First-principles data

When the gas-phase dissociative ionization e⁻ + CF3C≡CH → CF2CCH⁺ + F + 2 e⁻ (parent molecule: 3,3,3-trifluoropropyne) is calculated with PBE0-D3(BJ)//ωB97X-D3(BJ), the thermochemical threshold energy at 0 K is 13.00 eV.
We ran r2SCAN-D4//ωB97X-D3(BJ) on the gas-phase dissociative ionization e⁻ + WCl5(OiPr) → WCl5 + OiPr⁺ (rearranged) + 2 e⁻ (remark: not checked against measurements) and found that its thermochemical threshold energy at 0 K is 8.77 eV.
We ran PBE0-D3(BJ)//ωB97X-D3(BJ) on the gas-phase ion-pair formation e⁻ + CH2=C=O → CHCO⁺ + H⁻ + e⁻ (parent molecule: ketene) (remark: not checked against measurements) and found that its thermochemical threshold energy at 0 K is 13.66 eV.
When dissociative electron attachment to gas-phase C₂Cl₄ yielding CCl₂CCl⁻ + Cl (parent molecule: tetrachloroethylene) is calculated with ωB97M-V//ωB97X-D3(BJ) (remark: not checked against measurements), the thermochemical threshold energy at 0 K is 1.22 eV.
We ran CCSD(T)//ωB97X-D3(BJ) on the gas-phase dissociative electron attachment e⁻ + SiF2(OEt) → SiF2 + OEt⁻ (remark: not checked against measurements) and found that its thermochemical threshold energy at 0 K is 1.23 eV.
When the gas-phase dissociative ionization e⁻ + MoF5(NHMe) → MoF4(NHMe)⁺ + F + 2 e⁻ is calculated with B2GP-PLYP-D3(BJ)//ωB97X-D3(BJ) (remark: not checked against measurements), the thermochemical threshold energy at 0 K is 12.36 eV.
We ran PBE0-D3(BJ)//ωB97X-D3(BJ) on the gas-phase electron–SO₂Br collision process yielding the SO₂⁺ fragment ion, a neutral Br atom and 2 free electrons (remark: not checked against measurements) and found that its thermochemical threshold energy at 0 K is 12.53 eV.
When the gas-phase ion-pair formation e⁻ + BH2Ph → BHPh⁺ + H⁻ + e⁻ is calculated with B2GP-PLYP-D3(BJ)//ωB97X-D3(BJ) (remark: not checked against measurements), the thermochemical threshold energy at 0 K is 10.34 eV.
We ran PBE0-D3(BJ)//ωB97X-D3(BJ) on the gas-phase electron-impact dissociative ionization InCl(NH₃) + e⁻ → Cl⁺ + In(NH₃) + 2e⁻ (remark: not checked against measurements) and found that its thermochemical threshold energy at 0 K is 17.49 eV.
When the gas-phase dissociative ionization e⁻ + AlPhCl → AlPh⁺ + Cl + 2 e⁻ is calculated with CCSD(T)//ωB97X-D3(BJ) (remark: not checked against measurements), the thermochemical threshold energy at 0 K is 11.24 eV.
When the gas-phase dissociative ionization e⁻ + InH(NEt2) → InH⁺ + NEt2 + 2 e⁻ is calculated with B2GP-PLYP-D3(BJ)//ωB97X-D3(BJ) (remark: not checked against measurements), the thermochemical threshold energy at 0 K is 9.07 eV.
When the gas-phase reaction e + Co(SiH₃)(CO)₃ → SiH₃⁺ + Co(CO)₃ + 2e is calculated with B2GP-PLYP-D3(BJ)//ωB97X-D3(BJ) (remark: not checked against measurements; the double hybrid and the other functionals disagree; spin-contaminated), the thermochemical threshold energy at 0 K is 12.15 eV.
When the gas-phase ion-pair formation e⁻ + Mn(MeCp)(CO)3 → Mn(CO)3⁺ + MeCp⁻ + e⁻ is calculated with r2SCAN-D4//ωB97X-D3(BJ) (remark: not checked against measurements; the double hybrid and the other functionals disagree), the thermochemical threshold energy at 0 K is 10.60 eV.
We ran B2GP-PLYP-D3(BJ)//ωB97X-D3(BJ) on electron-impact dissociative attachment of IrH₂F₂ gas forming IrHF₂ and H⁻ (remark: not checked against measurements) and found that its thermochemical threshold energy at 0 K is 2.00 eV.
When the gas-phase dissociative electron attachment e⁻ + CoMe(CO)4 → CoMe(CO)3⁻ + CO is calculated with ωB97M-V//ωB97X-D3(BJ) (remark: not checked against measurements; the double hybrid and the other functionals disagree), the thermochemical threshold energy at 0 K is -0.40 eV.
We ran ωB97M-V//ωB97X-D3(BJ) on the gas-phase ion-pair formation e⁻ + ZrH(NHMe)3 → Zr(NHMe)3⁺ + H⁻ + e⁻ (remark: not checked against measurements) and found that its thermochemical threshold energy at 0 K is 7.81 eV.